MgZnNiMnTi4O12 (P1, no. 1) / r2SCAN+U / principal EFG component Vzz at the Mg site 0.31 ×10²¹ V/m² / EFG asymmetry parameter η at the Mg site 0.81 / unsigned quadrupole coupling constant (QCC) of Mg 1.48 MHz / maximum magnesium nuclear quadrupole resonance (NQR) frequency 0.404 MHz / principal EFG component Vzz at the Zn site 2.10 ×10²¹ V/m² / EFG asymmetry parameter η at the Zn site 0.49
CaOsF6 (R-3, no. 148) / r2SCAN meta-GGA / principal EFG component Vzz at the Ca site -1.26 ×10²¹ V/m² / EFG asymmetry parameter η at the Ca site 0.18 / unsigned quadrupole coupling constant (QCC) of Ca 1.24 MHz / maximum calcium nuclear quadrupole resonance (NQR) frequency 0.265 MHz / principal EFG component Vzz at the F site 14.2 ×10²¹ V/m² / EFG asymmetry parameter η at the F site 0.28
Hf4CN3 (R-3m, no. 166) / r2SCAN meta-GGA / principal EFG component Vzz at the C site 0.35 ×10²¹ V/m² / EFG asymmetry parameter η at the C site 0.00
NaAgNpCl6 (P-31c, no. 163) / r2SCAN+U / principal EFG component Vzz at the Cl site 6.62 ×10²¹ V/m² / EFG asymmetry parameter η at the Cl site 0.72 / unsigned quadrupole coupling constant (QCC) of Cl 13.1 MHz / maximum chlorine nuclear quadrupole resonance (NQR) frequency 7.08 MHz
Sc3Ir4Ga (R-3m) / r2SCAN meta-GGA / principal EFG component Vzz at the Ga site -0.16 ×10²¹ V/m² / EFG asymmetry parameter η at the Ga site 0.00 / unsigned quadrupole coupling constant (QCC) of Ga 0.668 MHz / maximum gallium nuclear quadrupole resonance (NQR) frequency 0.334 MHz
ZrSnTe3 (Pnma, no. 62) / r2SCAN+rVV10 / principal EFG component Vzz at the Zr site -3.37 ×10²¹ V/m² / EFG asymmetry parameter η at the Zr site 0.30 / unsigned quadrupole coupling constant (QCC) of Zr 14.3 MHz / maximum zirconium nuclear quadrupole resonance (NQR) frequency 4.23 MHz / principal EFG component Vzz at the Sn site -7.18 ×10²¹ V/m² / EFG asymmetry parameter η at the Sn site 0.67
PbNiUO6 (P312) / r2SCAN+U / principal EFG component Vzz at the O site 7.69 ×10²¹ V/m² / EFG asymmetry parameter η at the O site 0.74 / unsigned quadrupole coupling constant (QCC) of O 4.76 MHz / maximum oxygen nuclear quadrupole resonance (NQR) frequency 1.31 MHz
Y8IrIn3 (P63mc, no. 186) / r2SCAN meta-GGA / principal EFG component Vzz at the In site 5.94 ×10²¹ V/m² / EFG asymmetry parameter η at the In site 0.79 / unsigned quadrupole coupling constant (QCC) of In 111 MHz / maximum indium nuclear quadrupole resonance (NQR) frequency 17.5 MHz
RaCrS3 (P63/mmc, no. 194) / r2SCAN meta-GGA / principal EFG component Vzz at the S site -6.92 ×10²¹ V/m² / EFG asymmetry parameter η at the S site 0.22 / unsigned quadrupole coupling constant (QCC) of S 11.6 MHz / maximum sulfur nuclear quadrupole resonance (NQR) frequency 5.85 MHz
CeMn2Al10 (Cmcm) / r2SCAN meta-GGA / principal EFG component Vzz at the Mn site 0.96 ×10²¹ V/m² / EFG asymmetry parameter η at the Mn site 0.90 / unsigned quadrupole coupling constant (QCC) of Mn 7.68 MHz / maximum manganese nuclear quadrupole resonance (NQR) frequency 2.06 MHz
Rb3PbF6 (P21/c, no. 14) / r2SCAN meta-GGA / principal EFG component Vzz at the Pb site 3.39 ×10²¹ V/m² / EFG asymmetry parameter η at the Pb site 0.34
Sn4TeSe4 (I4/m, no. 87) / r2SCAN+rVV10 / principal EFG component Vzz at the Sn site 3.99 ×10²¹ V/m² / EFG asymmetry parameter η at the Sn site 0.64 / principal EFG component Vzz at the Te site -51.9 ×10²¹ V/m² / EFG asymmetry parameter η at the Te site 0.00 / principal EFG component Vzz at the Se site -9.16 ×10²¹ V/m² / EFG asymmetry parameter η at the Se site 0.31